Computed values

Calculations on a Zn atom (neighbours O at 1.83, 1.88 and 1.88 Å; nearest metal Zn at 2.95 Å; 2.43 Å from the defect) at an O vacancy (charge +2; the missing O was bonded to 2 In and 1 Zn; nearest metals Zn at 2.4 Å, Zn at 2.8 Å, In at 2.9 Å, Ga at 3.9 Å and Zn at 4.0 Å) in low-density a-InGaZnO₄ (ρ = 4.75 g/cm³) with r2SCAN ΔSCF (remark: not checked against measurements; a learned potential made the glass; includes a lasting rearrangement of the glass; without the cell's charged background, about 0.2 eV higher per unit of positive charge) yield a Zn 2p BE shift vs. mean Zn BE of the defect-free film of 0.73 eV.